DFT-PBEsol predicts that a Pb atom occupying a Ga lattice site (3-fold site) in Ba$_5$Ga$_5$Sn intermetallic [P$\bar{6}$m2, hexagonal] (1/20 substitution) has a DOS within ~0.4 eV of E$_F$ of 0.413 states/eV per atom.